Calculated properties

According to MGGAC, tetragonal CCa2IrZn (P4/mmm, #123) has a calculated bandgap of 0.00 eV.

According to HSE06, rhombohedral MgNdOP (R-3m, #166) (+1.6% (11-20) biaxial strain, out-of-plane dimension fixed) has a calculated bandgap of 2.40 eV.

At the WC level, rhombohedral CY3 (R-3m, #166) shows a calculated bandgap of 0.00 eV.

According to optB88-vdW, Au2InSn (R-3m) has a calculated bandgap of 0.00 eV.

At the LDA level, tetragonal BiGa2Mg5 (I4/mmm, #139) (biaxially strained by -0.8% in the (001) plane) shows a calculated bandgap of 0.00 eV.

According to PBEsol+SOC, hexagonal CuGdIn (P-62m, #189) has a calculated bandgap of 0.00 eV.

According to HSEsol, monoclinic Mo2ReS8Sn (Pm, #6) has a calculated bandgap of 0.00 eV.

According to WC, monoclinic Na2SbScTe4 (P2/m, #10) has a calculated bandgap of 0.97 eV.